compound	space group	measured	method	remark	formation energy per atom [eV atom⁻¹]
monoclinic HfTaNiSi2	C2/m	-	DFT (LDA)	doubtful: it includes the strain energy of another functional's geometry	-0.83
rhombohedral LiZrCu3Au	R3m	-	MACE-MPA-0 (machine-learned potential)	-	-0.18
monoclinic FeCo6Ga3	P2_1/m	-	SevenNet-l3i5 (machine-learned potential)	-	-0.16
triclinic NiS6F2	P-1	-	hybrid DFT (HSE06)	doubtful: it includes the strain energy of another functional's geometry	-0.54
AuSn2	C2/c	AuSn2 (ε, Pbca): formation enthalpy -42.43 kJ/mol (273 K)	DFT (LDA)	doubtful: it includes the strain energy of another functional's geometry	-0.11
tetragonal AuGa5Te8	P-42m	-	DFT (PBEsol)	-	-0.25
zircon-type lutetium orthovanadate	-	-	WC	-	-3.12
PtNi2Ga	I-4m2	-	optB88-vdW	doubtful: it includes the strain energy of another functional's geometry	-0.30
hexagonal Sc2N	P6_3mc	-	optB88-vdW	doubtful: it includes the strain energy of another functional's geometry	-1.57
full-Heusler HfNi2Sn	-	-	DFT (r2SCAN)	-	-0.48
cubic VCr	Fd-3m	-	DFT (r2SCAN)	-	0.08
tetragonal TiVO4	I4_1md	-	DFT (r2SCAN)	-	-2.95
monoclinic Zr2WCrMo2	C2/m	-	DFT (LDA)	doubtful: it includes the strain energy of another functional's geometry	-0.07
monoclinic La8AgGa2	C2/m	-	DFT (PBEsol)	-	-0.25
orthorhombic zinc tin nitride	Pna2_1	-	PET-OMat-S+D3(BJ) (machine-learned potential)	-	-0.11
W4Ni9	R-3m	-	DFT (PBEsol)	-	-0.05